Simulation summary

MnPtPd2Co4 [Pmmm] | MACE-MPA-0 (machine-learned potential) (remark: without LO-TO splitting) | top zone-centre optical mode: 216 cm-1
NaNO2 (sodium nitrite) [#44], uniaxially strained by -1.6% along [001] | DFT (PBEsol) (remark: without LO-TO splitting) | top zone-centre optical mode: 1345 cm-1; vs expt.: unstrained NaNO2 (ferroelectric, Imm2): highest zone-centre phonon 1320 cm⁻¹ (298 K, A1 internal mode nu1, only TO modes listed)